DFT results

We ran DFT-HSE06 on a Si–C defect pair (SiZr–CO) in baddeleyite (ZrO$_{2}$) (charge +1, spin 1/2, on the O site with 4 Zr at a mean 2.21 Å, about C1 symmetry, nucleus: Zr with 7 O at 2.02 to 2.41 Å, 3.39 Å from the atom with the most spin) (remark: this charge is never the stable one; the isotropic part is numerically unsure by about 3 MHz; the isotropic part lacks core polarization) and found that its isotropic hyperfine parameter a for zirconium-91 is -6.26 MHz.